Computed values

formula & space group & system & method & remark & substitution energy E$_{sub}$ [eV] \\
\hline
Co$_4$SiGe$_3$ & R3, rhombohedral & Bi at the Si position, 1-in-4 replacement & PET-MAD-S 1.6 (machine-learned potential) & - & 3.54 \\
FeSi-type cobalt monogermanide & - & Zn at the Ge position, 1-in-16 replacement & PET-OMat-S (machine-learned potential) & - & 0.15 \\
Sn3GeO8 & Pmmm & Bi substituting for Sn (site 1 of 3), 1 in 6 & LDA & doubtful: it includes the strain energy of another functional's geometry & 3.11 \\
HfTa2NbN4 & P-6m2 & Ti substituting for Hf, 1 in 4 & PET-OMAD-S (machine-learned potential) & - & -0.24 \\